Calculated properties

* Zr4NiGe in I422, As substituting for Ge, 1 in 4: PET-OMat-S (machine-learned potential) energy of substitution -0.80 eV
* In2PSb in Pm, Cd substituting for In (site 4 of 6), 1 in 12: HSE06 hybrid DFT (remark: doubtful) energy of substitution 0.71 eV
* delafossite InAgO2, point defect Sb_Ag, sublattice concentration 1/7: PET-OMat-S+D3(BJ) (machine-learned potential) energy of substitution 0.11 eV
* Cu4PtMg in F-43m, point defect In_Mg, sublattice concentration 1/4: DFT (PBEsol) (remark: doubtful) energy of substitution 0.69 eV
* TiAl2O5 in Cmc21, point defect Zn_Al (site 1 of 2), sublattice concentration 1/12: MACE-MPA-0+D3(BJ) (machine-learned potential) energy of substitution 5.14 eV
* W2V5Ti in I4/mmm, point defect Sc_Ti, sublattice concentration 1/4: DFT (PBEsol) energy of substitution 1.07 eV
* BiAu3Mg2 in P4/mmm, point defect Ge_Bi, sublattice concentration 1/4: DFT (PBEsol) energy of substitution 0.27 eV
* AlAg4Au5 in P4/mmm, point defect Pb_Al, sublattice concentration 1/4: PET-OMat-S (machine-learned potential) energy of substitution 2.25 eV
* Sn2AlHf5 in C2/c, point defect Ta_Hf (15-fold site), sublattice concentration 1/20: HSE06 hybrid DFT energy of substitution 0.52 eV
* VMoS3Te in P-6m2, point defect Re_Mo (next to 6 S), sublattice concentration 1/6: PET-OMat-S (machine-learned potential) (remark: doubtful: it includes the strain energy of another functional's geometry) energy of substitution 1.37 eV
* AlIn3P2As2 in Cmm2, point defect S_As, sublattice concentration 1/8: DFT (PBEsol) energy of substitution 0.10 eV
* VTa2O6 in P42/mnm, point defect Li_Ta, sublattice concentration 1/8: HSE06 hybrid DFT (remark: not the ground state; doubtful: it includes the strain energy of another functional's geometry) energy of substitution 1.40 eV